Task: estimate the r2SCAN+rVV10//rev-vdW-DF2 result for CH2CHCHN(CH2)CH2 adsorbed on Si-terminated NiSi2(111) precovered with 7.8 O per nm² (1.15 nm² cell) (remark: the same calculation in rev-vdW-DF2 missed its lab check on clean surfaces; the surface itself rearranges; the layer rearranges into a lower form than its reference; an adsorbed state may be short-lived; the search may have missed a lower arrangement of the layer; may include a further rebuilding of the surface).
Answer: formation energy referenced to gas-phase CH$_{4}$, NH$_{3}$ and H$_{2}$ 5.52 eV and E$_{ads}$ − E$_{ads}$(clean surface), positive if weaker 0.05 eV

Task: estimate the r2SCAN with semicore states result for a Zn atom (bonded to 4 O at 1.96 to 2.05 Å) in amorphous In-Zn oxide (In:Zn = 1:2) (defect-free, quenched sample 4) (remark: such values missed their lab check; a learned potential made the glass).
Answer: C_Q(⁶⁷Zn) 18.1 MHz

Q: What does r2SCAN give for an In atom (with a share of the trapped electrons; neighbours O at 2.13, 2.17, 2.24 and 2.40 Å; nearest metal Ga at 2.99 Å; 4.08 Å from the defect) at interstitial H (charge -1; as a hydroxyl; nearest metals In at 2.4 Å, In at 2.5 Å, In at 2.5 Å, In at 2.9 Å and Ga at 3.2 Å) in amorphous oxide of In and Ga in the atomic ratio 2:1 (remark: a learned potential made the glass; it may ionize in a larger cell; metals trap two of the electrons, and in HSE06 such forms are almost never as stable as charge +1; includes a lasting rearrangement of the glass)?
A: The number of s electrons gained within the atom's sphere on introducing the defect is 0.16.

Task: estimate the r2SCAN+rVV10 result for the reaction O-Ti(NMe2)3* + H2O → O-Ti(NMe2)2(OH)* + HNMe2 (co-reactant's ligand exchange; following O-H* + Ti(NMe2)4 → O-Ti(NMe2)3* + HNMe2; the grafted Ti is bonded to two O of the surface) on monoclinic ZrO$_{2}$($\bar{1}$11) hydroxylated to 4.5 bridging OH/nm² (simulation cell of area 1.33 nm²).
Answer: E$_{HOMO}$ (slab, vs. vacuum, before reaction) -4.98 eV, E$_{LUMO}$ − E$_{vac}$ of the slab before reaction -1.93 eV and outward dipole moment of the cell at the transition state relative to the unreacted surface 0.07 e Å